Calculated properties

At the HISS+SOC level, WV4Al (F-43m) shows a calculated band-gap energy of 0.00 eV.
According to WC, MnFe2Si (manganese iron silicide) (Fm-3m) has a density of states within about 0.4 eV of the Fermi energy of 0.823 states/eV per atom, a largest atomic spin magnetic moment of 2.343 μB, a magneto-crystalline anisotropy energy per atom (positive values indicate an easy axis) of 0.000 meV/atom, a K_MCA (> 0 for an easy axis) of 0.000 MJ/m³ and a M_orb for the most magnetic atomic species of 0.020 μB.
According to r2SCAN+SOC, La2Y2GePTe2 (Cmmm) (1/1 SL) (remark: doubtful: it includes the strain energy of another functional's geometry) has an E_form of -1.51 eV per atom.
At the PBEsol+DMFT level, WC-type MoN (P-6m2) shows a largest screened d-shell local moment in the paramagnetic phase of 0.130 μB, a max. instantaneous d moment of 1.697 μB and a ratio of the quasiparticle effective mass to the band mass of 1.112.
According to MACE-MPA-0 (machine-learned potential), CeCuSi (P63/mmc) has a shear modulus (VRH average) of 39.37 GPa, a Young's modulus (Voigt–Reuss–Hill average) of 100.3 GPa, a C11 of 142.3 GPa, a C12 of 42.47 GPa, a C13 of 56.34 GPa and a C33 of 85.02 GPa.
According to r2SCAN, CuCrTe2 (copper chromium telluride) (R-3m) has a density of states within about 0.4 eV of the Fermi energy of 0.144 states/eV per atom, a spin polarization around the Fermi energy of 84.80 % and a largest atomic spin magnetic moment of 3.276 μB.
At the v2-sregTM level, Ti4ZnRh (P4/mmm) (1 + 1 superlattice) shows a calculated band-gap energy of 0.00 eV.
At the r2SCAN level, LaCuO3 (R-3c) shows a density of states within about 0.4 eV of the Fermi energy of 0.245 states/eV per atom.
According to TM, Rb2Pb2AsBi (P3m1) has a strong-absorption onset (α = 10 μm⁻¹) of 1.026 eV, a reflectivity at 589 nm of 40.68 %, a real part of the complex refractive index at 589 nm of 3.625, an imaginary part of the refractive index at 589 nm of 1.747, a real part of the complex refractive index at 193 nm of 0.845 and an imaginary part of the refractive index at 193 nm of 1.464.
According to PET-OMat-S (machine-learned potential), Ta4Al3Si3 (tantalum aluminum silicide) (P2/c) (2/2 SL) has a shear modulus (VRH average) of 86.01 GPa, a Young's modulus (Voigt–Reuss–Hill average) of 217.1 GPa, a Poisson's ratio (Voigt–Reuss–Hill average) of 0.262, a longitudinal acoustic velocity (polycrystalline average) of 5.348 km/s, a transverse acoustic velocity vT in polycrystalline form of 3.038 km/s and a θD from the mean sound velocity of 400.4 K.
According to r2SCAN, Ti2Co2Ni2GaAl (P-4m2) (remark: doubtful: it includes the strain energy of another functional's geometry) has an E_form of -0.51 eV per atom.
According to PBEsol, Hf3Zr3GeBi2 (P-6) (1 + 1 superlattice) has a density of states within about 0.4 eV of the Fermi energy of 0.768 states/eV per atom.
According to PET-MAD-S 1.6+D3(BJ) (machine-learned potential), KCuC2 (potassium copper carbide) (P4/mmm) has a bulk elastic modulus of 36 GPa.
According to PET-OMat-S (machine-learned potential), intermetallic ZrTiMn2Co2 (P-4m2) (2/2 SL) has a shear modulus (VRH average) of 59.99 GPa, a Young's modulus (Voigt–Reuss–Hill average) of 158.2 GPa, a Poisson's ratio (Voigt–Reuss–Hill average) of 0.318, a longitudinal acoustic velocity (polycrystalline average) of 5.457 km/s, a transverse acoustic velocity vT in polycrystalline form of 2.818 km/s and a θD from the mean sound velocity of 395.1 K.
According to vdW-DF-cx, intermetallic Mg5Cd5Y2 (Pmma) (2/2 SL) has a density of states within about 0.4 eV of the Fermi energy of 0.526 states/eV per atom.
At the PBEsol level, intermetallic Rh2PtTi4 (R-3m) shows a density of states within about 0.4 eV of the Fermi energy of 1.104 states/eV per atom, a shear modulus (VRH average) of 42.56 GPa, a Young's modulus (Voigt–Reuss–Hill average) of 117.7 GPa, a C11 of 253.8 GPa, a C12 of 164.5 GPa and a C13 of 120.4 GPa.